DFT results

crystal  space group  system  method  result
hexagonal lanthanum oxysulfide  -  -  GGA-PBE  calculated Eg^dir 3.206 eV
CoCuLi4O4  No. 10  +0.5% (001) biaxial strain  MACE-MPA-0 (machine-learned potential)  cell volume per atom 9.8 A^3/atom